DFT results

At the r2SCAN level, Ca₃Al₂P₄ (C2/c) shows a formation energy from the elements of -1.19 eV/atom.